Calculated properties

We ran transition-state theory on r²SCAN+rVV10 (no better than guessing on published processes) on the initial uptake of (1-ethyl-1,4-cyclohexadiene)(ethylbenzene)ruthenium after the inhibitor acetylacetone (enol) (100 Pa; a full layer wherever it stays) on TiN(100) (bare) versus OH-terminated a-SiO2 at 4.1 per nm² (precursor pressure of 10 Pa) (remark: this method missed its lab check on sticking probabilities; first steps on ideal surfaces, not a film's selectivity; one patch of a glass that a learned potential made; the limits are for a further step that takes 1 s or no time; the reference surface relaxed to a lower form; the slab has a lower form; this approach missed its lab check on selectivity; uptake on SiO2 is rough; uptake on TiN(100) may be too low) and found that its lower limit of log10 of the uptake rate on TiN(100) over that on SiO2 at 150 °C is -59.3, its lower limit of log10 of the uptake rate on TiN(100) over that on SiO2 at 250 °C is -48.8, its lower limit of log10 of the uptake rate on TiN(100) over that on SiO2 at 350 °C is -41.0, its upper limit of the common logarithm of the ratio of the uptake rate on the (100) surface of TiN to that on SiO2 at 150 °C is -55.0, its upper limit of the common logarithm of the ratio of the uptake rate on the (100) surface of TiN to that on SiO2 at 250 °C is -41.6 and its upper limit of the common logarithm of the ratio of the uptake rate on the (100) surface of TiN to that on SiO2 at 350 °C is -33.5.